Simulation summary

Mg2GeSe4 (Fd-3m) was studied in PET-MAD-S 1.6 (machine-learned potential), where its bulk modulus equals 60 GPa.
Within PBEsol, LaCrCl5F (I4mm) (remark: doubtful) is found to have a me* of 0.91 m_e.
Cu2ZnAlSe4 (I-42m) was studied in TM, where its mean density of states in a window of roughly ±0.4 eV centred on EF equals 0.506 states/eV per atom.
Within PBEsol, a neutral vacancy on the Zn sublattice (site 3 of 3) in Ca2Zn4Ga3Si (P-4m2) (30-atom cell, chemical potentials of the pure elements) is found to have a defect formation energy of 0.51 eV.
NiAl2O4 (I4_1/amd) was studied in HSE12s, where its maximum local spin moment equals 1.807 μB.
The (001) surface of AgNiO2 (C2/c) (9.9 Å thick film) was studied in HSE06 (remark: doubtful: it includes the strain energy of another functional's geometry), where its surface energy equals 0.41 J m⁻².
The (10-10) surface of YbNiAl (P-62m) (11.4 Å thick film) was studied in HSEsol (remark: doubtful: it includes the strain energy of another functional's geometry), where its surface energy equals 1.21 J m⁻².
Experimentally, undoped ZnGeP2 (chalcopyrite, I-42d) has a band gap of 2.2 eV (298 K). Within r²SCAN, Pd substituting for Ge in chalcopyrite ZnGeP2 (I-42d) (1 in 8) is found to have a calculated largest spacing between adjacent energy levels near the Fermi level of 0.655 eV and a calculated energy gap between occupied and unoccupied states of 0.000 eV.